First-principles data

CsCu6F18 [P2/m, #10]
functional: r2SCAN+U
V/N: 13.8 Å³/atom